Calculated properties

r²SCAN+rVV10 run on MgO₂Pb [P4/nmm] finished: mh* (harmonic average over directions) = 1.016 mₑ